Calculated properties

r²SCAN predicts that an In atom (bonded to 5 O; to 6 O without the defect; 3.66 Å from the defect) at interstitial H (charge -1; as H on metal; nearest metals Ga at 1.5 Å, Zn at 1.7 Å, Ga at 2.9 Å, Ga at 3.3 Å and Ga at 3.4 Å) in amorphous In-Ga-Zn oxide (In:Ga:Zn = 1:4:1) (remark: such values missed their lab check, which had only other elements; a learned potential made the glass; usually not the lowest form at this charge) has a ¹¹⁵In C_Q of -102 MHz and a η (EFG) of 0.49. LAK on r2SCAN geometries gives an In atom (bonded to 6 O; 2.67 Å from the defect) at interstitial H (charge -1; as a hydroxyl; nearest metals In at 2.7 Å, In at 2.7 Å, In at 2.9 Å, In at 3.0 Å and Ga at 3.0 Å) in amorphous InGaZnO_x (In/Ga/Zn molar ratio 3/1/1) (remark: such values missed their lab check, which had only other elements; a learned potential made the glass; metals trap two of the electrons, and in HSE06 such forms are almost never as stable as charge +1) a ¹¹⁵In C_Q of -83 MHz. HSE06 on r2SCAN geometries gives an In atom (bonded to 5 O; to 6 O without the defect; 2.56 Å from the defect) at an O vacancy (charge +2; the missing O was bonded to 1 In and 3 Zn; nearest metals Zn at 2.0 Å, Zn at 2.3 Å, In at 2.6 Å, Zn at 2.7 Å and Zn at 3.3 Å) in amorphous In-Zn oxide (In:Zn = 1:3) (remark: such values missed their lab check, which had only other elements; a learned potential made the glass) a ¹¹⁵In C_Q of 321 MHz. r²SCAN predicts that an In atom (bonded to 5 O; 3.77 Å from the defect) at an O vacancy holding two H (charge 0; as two H on metals; the missing O was bonded to 2 In, 1 Ga and 1 Zn; nearest metals In at 2.0 Å, Ga at 2.3 Å, In at 2.5 Å, Zn at 2.5 Å and Zn at 3.4 Å) in low-density amorphous InGaZnO4 (4.75 g/cm³) (remark: such values missed their lab check, which had only other elements; a learned potential made the glass) has a ¹¹⁵In C_Q of -150 MHz and a η (EFG) of 0.57. LAK on r2SCAN geometries predicts that an In atom (bonded to 6 O at 2.08 to 2.46 Å) in amorphous InGaZnO_x (In/Ga/Zn molar ratio 10/1/1) (melt-quench model no. 3, without defects) (remark: such values missed their lab check, which had only other elements; a learned potential made the glass) has a ¹¹⁵In C_Q of -288 MHz. r²SCAN gives an In atom (bonded to 5 O; 2.60 Å from the defect) at interstitial H (charge -1; as a hydroxyl; nearest metals In at 2.6 Å, Zn at 2.6 Å, In at 2.7 Å, Zn at 2.7 Å and In at 2.8 Å) in amorphous InGaZnO_x (In/Ga/Zn molar ratio 5/1/6) (remark: such values missed their lab check, which had only other elements; a learned potential made the glass; the structure isn't a minimum in HSE06; it may ionize in a larger cell; metals trap two of the electrons, and in HSE06 such forms are almost never as stable as charge +1; the sign means little, as η is near 1) a ¹¹⁵In C_Q of 279 MHz and a η (EFG) of 0.90. LAK on r2SCAN geometries gives an In atom (bonded to 5 O; 3.14 Å from the defect) at an O vacancy holding one H (charge +1; as H on metal; the missing O was bonded to 2 In and 1 Zn; nearest metals In at 2.0 Å, Zn at 2.1 Å, In at 2.2 Å, In at 3.1 Å and Zn at 3.7 Å) in amorphous oxide of In and Zn in the atomic ratio 1:1 (remark: such values missed their lab check, which had only other elements; a learned potential made the glass) a ¹¹⁵In C_Q of -234 MHz. r2SCAN with semicore states gives an In atom (bonded to 5 O at 2.00 to 2.51 Å) in amorphous InGaZnO_x (In/Ga/Zn molar ratio 4/1/1) (melt-quench model no. 3, without defects) (remark: such values missed their lab check, which had only other elements; a learned potential made the glass) a ¹¹⁵In C_Q of -406 MHz. LAK on r2SCAN geometries predicts that an In atom (bonded to 4 O; 3.80 Å from the defect) at an O vacancy (charge 0; the missing O was bonded to 3 In; nearest metals In at 1.3 Å, In at 1.9 Å, In at 2.6 Å, In at 3.6 Å and Zn at 3.8 Å) in amorphous InGaZnO_x (In/Ga/Zn molar ratio 3/1/2) (remark: such values missed their lab check, which had only other elements; a learned potential made the glass) has a ¹¹⁵In C_Q of 251 MHz. r²SCAN predicts that an In atom (bonded to 6 O at 2.06 to 2.37 Å) in amorphous oxide of In and Ga in the atomic ratio 2:1 (melt-quench model no. 1, without defects) (remark: such values missed their lab check, which had only other elements; a learned potential made the glass) has a ¹¹⁵In C_Q of -242 MHz and a η (EFG) of 0.76. LAK on r2SCAN geometries gives an In atom (bonded to 5 O; 2.67 Å from the defect) at interstitial H (charge -1; as a hydroxyl; nearest metals In at 2.7 Å, In at 2.7 Å, In at 2.8 Å, In at 3.0 Å and In at 3.1 Å) in In2O3 in the amorphous phase (remark: such values missed their lab check, which had only other elements; a learned potential made the glass; it may ionize in a larger cell; metals trap two of the electrons, and in HSE06 such forms are almost never as stable as charge +1) a ¹¹⁵In C_Q of 226 MHz. LAK on r2SCAN geometries predicts that an In atom (bonded to 5 O; 3.51 Å from the defect) at interstitial H (charge -1; as a hydroxyl; nearest metals In at 2.4 Å, In at 2.6 Å, In at 2.6 Å, Ga at 2.7 Å and In at 3.0 Å) in amorphous InGaZnO_x (In/Ga/Zn molar ratio 5/1/3) (remark: such values missed their lab check, which had only other elements; a learned potential made the glass; the structure isn't a minimum in HSE06; it may ionize in a larger cell; metals trap two of the electrons, and in HSE06 such forms are almost never as stable as charge +1) has a ¹¹⁵In C_Q of -202 MHz. LAK on r2SCAN geometries predicts that an In atom (bonded to 5 O; 3.35 Å from the defect) at an O vacancy holding one H (charge -1; as H on metal; the missing O was bonded to 1 In, 1 Ga and 1 Zn; nearest metals Ga at 2.1 Å, Zn at 2.3 Å, Zn at 3.1 Å, In at 3.4 Å and Zn at 3.5 Å) in amorphous In-Ga-Zn oxide (In:Ga:Zn = 1:3:6) (remark: such values missed their lab check, which had only other elements; a learned potential made the glass; it may ionize in a larger cell; metals trap two of the electrons, and in HSE06 such forms are almost never as stable as charge +1) has a ¹¹⁵In C_Q of 257 MHz. LAK on r2SCAN geometries predicts that an In atom (neighbours O at 2.05, 2.15, 2.17 and 2.24 Å; H at 1.92 Å; nearest metal In at 3.11 Å; 1.92 Å from the defect) at an O vacancy holding one H (charge -1; as H on metal; the missing O was bonded to 3 In; nearest metals In at 2.0 Å, In at 2.0 Å, In at 2.2 Å, In at 3.3 Å and In at 3.8 Å) in amorphous oxide of In and Zn in the atomic ratio 2:1 (remark: such values missed their lab check, which had only other elements; a learned potential made the glass; the structure isn't a minimum in HSE06; it may ionize in a larger cell; metals trap two of the electrons, and in HSE06 such forms are almost never as stable as charge +1; includes a lasting rearrangement of the glass) has a ¹¹⁵In C_Q of -182 MHz and a η (EFG) of 0.80. r²SCAN gives an In atom (bonded to 6 O at 2.08 to 2.60 Å) in amorphous InGaZnO_x (In/Ga/Zn molar ratio 2/1/1) (melt-quench model no. 2, without defects) (remark: such values missed their lab check, which had only other elements; a learned potential made the glass) a ¹¹⁵In C_Q of 104 MHz and a η (EFG) of 0.57. LAK on r2SCAN geometries gives an In atom (bonded to 6 O; to 5 O without the defect; 2.89 Å from the defect) at an O vacancy (charge +2; the missing O was bonded to 3 In; nearest metals In at 2.2 Å, In at 2.9 Å, In at 3.0 Å, Zn at 3.1 Å and Ga at 3.6 Å) in amorphous InGaZnO_x (In/Ga/Zn molar ratio 2/1/2) (remark: such values missed their lab check, which had only other elements; a learned potential made the glass) a ¹¹⁵In C_Q of -349 MHz. r²SCAN predicts that an In atom (bonded to 6 O; 3.98 Å from the defect) at an O vacancy holding two H (charge +2; as one H on metal and a hydroxyl; the missing O was bonded to 1 In and 3 Zn; nearest metals Zn at 2.0 Å, Zn at 2.0 Å, In at 2.1 Å, Zn at 2.4 Å and Zn at 3.6 Å) in amorphous In-Ga-Zn oxide (In:Ga:Zn = 1:1:2) (remark: such values missed their lab check, which had only other elements; a learned potential made the glass) has a ¹¹⁵In C_Q of -111 MHz and a η (EFG) of 0.32. r²SCAN gives an In atom (bonded to 5 O; 3.47 Å from the defect) at an O vacancy holding one H (charge -1; as H on metal; the missing O was bonded to 2 In and 1 Ga; nearest metals Ga at 1.8 Å, In at 2.2 Å, In at 2.2 Å, Ga at 3.4 Å and In at 3.5 Å) in amorphous InGaZnO_x (In/Ga/Zn molar ratio 2/3/1) (remark: such values missed their lab check, which had only other elements; a learned potential made the glass; it may ionize in a larger cell; metals trap two of the electrons, and in HSE06 such forms are almost never as stable as charge +1; includes a lasting rearrangement of the glass) a ¹¹⁵In C_Q of -260 MHz and a η (EFG) of 0.06. r2SCAN with semicore states gives an In atom (bonded to 5 O at 1.99 to 2.31 Å) in amorphous In-Ga oxide (In:Ga = 3:1) (defect-free, quenched sample 4) (remark: such values missed their lab check, which had only other elements; a learned potential made the glass) a ¹¹⁵In C_Q of -444 MHz. r²SCAN predicts that an In atom (bonded to 5 O at 2.00 to 2.24 Å) in amorphous In-Ga-Zn oxide (In:Ga:Zn = 1:3:2) (defect-free, quenched sample 2) (remark: such values missed their lab check, which had only other elements; a learned potential made the glass) has a ¹¹⁵In C_Q of -257 MHz and a η (EFG) of 0.15. HSE06 on r2SCAN geometries predicts that an In atom (bonded to 6 O; 3.77 Å from the defect) at an O vacancy (charge 0; the missing O was bonded to 4 In; nearest metals In at 2.0 Å, In at 2.1 Å, In at 2.3 Å, In at 2.4 Å and In at 3.5 Å) in amorphous oxide of In and Zn in the atomic ratio 5:1 (remark: such values missed their lab check, which had only other elements; a learned potential made the glass; it may ionize in a larger cell) has a ¹¹⁵In C_Q of -118 MHz. HSE06 on r2SCAN geometries predicts that an In atom (bonded to 7 O; to 6 O without the defect; 2.63 Å from the defect) at interstitial H (charge -1; as a hydroxyl; nearest metals Ga at 2.5 Å, Ga at 2.6 Å, Ga at 2.6 Å, Ga at 2.6 Å and In at 2.6 Å) in amorphous InGaZnO_x (In/Ga/Zn molar ratio 1/2/1) (remark: such values missed their lab check, which had only other elements; a learned potential made the glass; metals trap two of the electrons, and in HSE06 such forms are almost never as stable as charge +1) has a ¹¹⁵In C_Q of 248 MHz.